DFT results

Q: What does r2SCAN give for IrNi2Sb in P4/mmm?
A: The average Bader charge of Ni is 0.07 e, the average Bader charge of Ir is -0.77 e and the average Bader charge of Sb is 0.64 e.

Q: What does r2SCAN give for titanite-type CaSi2O5 in C2/c?
A: The average Bader charge of Ca is 1.62 e, the average Bader charge of Si is 3.33 e and the average Bader charge of O is -1.66 e.

Task: estimate the r²SCAN+U result for Fe2NbV3(PO4)6 in P1.
Answer: average Bader charge of Fe 1.57 e, average Bader charge of Nb 2.98 e, average Bader charge of V 2.08 e, average Bader charge of P 3.90 e and average Bader charge of O -1.49 e

Q: What does r²SCAN+U give for V2MgO2F6 in P1?
A: The average Bader charge of Mg is 1.80 e, the average Bader charge of V is 2.30 e, the average Bader charge of O is -0.92 e and the average Bader charge of F is -0.76 e.

Q: What does r2SCAN give for AlBe3H9 in Cc?
A: The average Bader charge of Be is 1.66 e, the average Bader charge of Al is 2.40 e and the average Bader charge of H is -0.82 e.

Task: estimate the r²SCAN+rVV10 result for C14H16O3S in P-1.
Answer: average Bader charge of C 0.17 e, average Bader charge of H 0.08 e, average Bader charge of O -1.21 e and average Bader charge of S 0.08 e

Task: estimate the r2SCAN result for Mg2AgZn in Pmmm.
Answer: average Bader charge of Mg 1.55 e, average Bader charge of Ag -1.62 e and average Bader charge of Zn -1.48 e

Q: What does r²SCAN+U give for cubic MnCsF3 in Pm-3m?
A: The average Bader charge of Cs is 0.91 e, the average Bader charge of Mn is 1.65 e and the average Bader charge of F is -0.85 e.

Task: estimate the r2SCAN result for Pd2MgBa in R-3m.
Answer: average Bader charge of Ba 1.22 e, average Bader charge of Mg 1.43 e and average Bader charge of Pd -1.33 e

Task: estimate the r²SCAN+rVV10 result for PaTl2LiS4 in P2/m.
Answer: average Bader charge of Li 0.91 e, average Bader charge of Tl 0.60 e, average Bader charge of Pa 2.31 e and average Bader charge of S -1.10 e

Q: What does r2SCAN give for La3Au4In2 in C2/m?
A: The average Bader charge of La is 1.57 e, the average Bader charge of Au is -1.17 e and the average Bader charge of In is -0.01 e.

Q: What does r²SCAN+rVV10 give for NaTl2InCl6 in P21/c?
A: The average Bader charge of Na is 0.88 e, the average Bader charge of Tl is 0.78 e, the average Bader charge of In is 1.76 e and the average Bader charge of Cl is -0.70 e.